Calculated properties

MnGa(001) deposited on CoAl2O4(100) by r2SCAN+rVV10 (remark: this method failed a lab check: work of separation) => interfacial work of separation 2.60 J m-2
AlF3(11−20) covered by NiAl(110) by r2SCAN+rVV10 (remark: this method failed a lab check: a work of adhesion's change between two substrates) => interfacial work of separation 0.43 J m-2, effective work of adhesion min(W_sep, 2γ_metal) 0.43 J m-2, equilibrium contact angle 141 degrees
PrH2(110) deposited on AuI(001) by r2SCAN+rVV10 (remark: this method failed a lab check: work of separation) => interfacial work of separation 1.48 J m-2
β-silicon nitride-type Si3N4(10−10) covered by Pb(111) by r2SCAN+rVV10 (remark: this method failed its lab check) => interfacial work of separation 1.22 J m-2, effective work of adhesion min(W_sep, 2γ_metal) 0.93 J m-2, equilibrium contact angle 0 degrees
CuAl(001) deposited on BaPd(010) by r2SCAN+rVV10 => interfacial work of separation 1.69 J m-2, minimum atom–atom distance between film and substrate 2.53 Å, contact potential difference 2.32 eV
CaWO4(001) deposited on Bi2Te2Se(0001) by r2SCAN+rVV10 => interfacial work of separation 0.27 J m-2, minimum atom–atom distance between film and substrate 3.20 Å, dipole-induced potential shift at the interface 0.21 eV
TaS3(10-1) deposited on tetragonal YSi2(103) by r2SCAN+rVV10 => interfacial work of separation 0.57 J m-2, minimum atom–atom distance between film and substrate 2.22 Å, contact potential difference 0.62 eV
monoclinic ZrO2(11-1) deposited on MgWO4(11-1) by r2SCAN+rVV10 => interfacial work of separation 1.57 J m-2, minimum atom–atom distance between film and substrate 1.97 Å, dipole-induced potential shift at the interface 0.01 eV
Ni2Si(001) deposited on Pd(111) by r2SCAN+rVV10 => interfacial work of separation 4.44 J m-2, minimum atom–atom distance between film and substrate 2.29 Å, contact potential difference -0.27 eV
MoSe2(0001) deposited on cubic BN(110) by r2SCAN+rVV10 => interfacial work of separation 0.34 J m-2, minimum atom–atom distance between film and substrate 3.27 Å, dipole-induced potential shift at the interface 0.01 eV
SrF2(111) covered by Y(0001) by r2SCAN+rVV10 (remark: this method failed a lab check: a work of adhesion's change between two substrates) => interfacial work of separation 0.68 J m-2, effective work of adhesion min(W_sep, 2γ_metal) 0.68 J m-2, equilibrium contact angle 116 degrees
Pd7Se2(001) deposited on ScAs(100) by r2SCAN+rVV10 => interfacial work of separation 1.89 J m-2, minimum atom–atom distance between film and substrate 2.48 Å, contact potential difference 0.65 eV
Ti5Si3(10-10) deposited on CdAs2O6(10-10) by r2SCAN+rVV10 (remark: this method failed a lab check: work of separation) => interfacial work of separation 5.19 J m-2
NdMg2(110) deposited on BeS(110) by r2SCAN+rVV10 (remark: this method failed a lab check: work of separation) => interfacial work of separation 1.07 J m-2
tetragonal ZrO2(001) deposited on BeS(110) by r2SCAN+rVV10 => interfacial work of separation 0.66 J m-2, minimum atom–atom distance between film and substrate 1.60 Å, dipole-induced potential shift at the interface -0.45 eV
TiN(001) covered by Au(001) by r2SCAN+rVV10 => interfacial work of separation 1.74 J m-2, effective work of adhesion min(W_sep, 2γ_metal) 1.74 J m-2, equilibrium contact angle 75 degrees, interfacial distance 2.63 Å
ZrTe(10-10) deposited on MoP(0001) by r2SCAN+rVV10 => interfacial work of separation 2.35 J m-2, minimum atom–atom distance between film and substrate 2.66 Å, contact potential difference 0.37 eV
Ti3Al(0001) deposited on CrSb(0001) by r2SCAN+rVV10 => interfacial work of separation 3.13 J m-2, minimum atom–atom distance between film and substrate 2.40 Å, contact potential difference 1.00 eV
Al-ended LiAlO2(101) covered by Cr(110) by r2SCAN+rVV10 (remark: this method failed a lab check: a work of adhesion's change between two substrates) => interfacial work of separation 1.95 J m-2, effective work of adhesion min(W_sep, 2γ_metal) 1.95 J m-2, equilibrium contact angle 112 degrees
Fm-3m MnSe(100) on I4mm BaSrTi2O6(110) [perovskite (100)] by r2SCAN+rVV10 => interfacial work of separation 1.13 J m-2, minimum atom–atom distance between film and substrate 2.14 Å, dipole-induced potential shift at the interface 0.67 eV
MoN(10−10) covered by Y(0001) by r2SCAN+rVV10 (remark: this method failed its lab check) => interfacial work of separation 3.33 J m-2, effective work of adhesion min(W_sep, 2γ_metal) 2.42 J m-2, equilibrium contact angle 0 degrees
Ba4As2O(001) deposited on AlGaAs2(001) [zincblende (100)] by r2SCAN+rVV10 => interfacial work of separation 0.95 J m-2, minimum atom–atom distance between film and substrate 2.44 Å, dipole-induced potential shift at the interface -1.83 eV
Sb2Te(0001) deposited on trigonal Si3N4(10-10) by r2SCAN+rVV10 (remark: this method failed a lab check: work of separation) => interfacial work of separation 1.17 J m-2
KCl(110) deposited on Ga2Te5(101) by r2SCAN+rVV10 => interfacial work of separation 0.28 J m-2, minimum atom–atom distance between film and substrate 2.28 Å, dipole-induced potential shift at the interface -1.00 eV
P4/nmm HfSiS(001) on P-4m2 InGaSb2(100) [zincblende (110)] by r2SCAN+rVV10 (remark: this method failed a lab check: work of separation) => interfacial work of separation 0.29 J m-2
La3TaO7(100) deposited on SrBi2Ta2O9(100) by r2SCAN+rVV10 => interfacial work of separation 1.29 J m-2, minimum atom–atom distance between film and substrate 2.04 Å, dipole-induced potential shift at the interface -1.37 eV
PdCoO2(01-12) deposited on NdPO4(010) by r2SCAN+rVV10 (remark: this method failed a lab check: work of separation) => interfacial work of separation 1.00 J m-2
NiGe(011) covered by Au(111) by r2SCAN+rVV10 => interfacial work of separation 1.99 J m-2, effective work of adhesion min(W_sep, 2γ_metal) 1.99 J m-2, equilibrium contact angle 51 degrees, interfacial distance 1.88 Å
BaCu2O2(001) deposited on BaZrO3(100) by r2SCAN+rVV10 => interfacial work of separation 2.34 J m-2, minimum atom–atom distance between film and substrate 2.05 Å, dipole-induced potential shift at the interface -0.81 eV
Ti-ended TiB2(0001) covered by Ni(111) by r2SCAN+rVV10 (remark: this method failed its lab check) => interfacial work of separation 5.49 J m-2, effective work of adhesion min(W_sep, 2γ_metal) 4.94 J m-2, equilibrium contact angle 0 degrees
Pm-3m LaPd3(110) on P42/nmc HfO2(100) by r2SCAN+rVV10 (remark: this method failed a lab check: work of separation) => interfacial work of separation 1.46 J m-2
Ba3MgNb2O9(0001) deposited on MgAl2C2(0001) by r2SCAN+rVV10 => interfacial work of separation 1.08 J m-2, minimum atom–atom distance between film and substrate 2.02 Å, dipole-induced potential shift at the interface -2.87 eV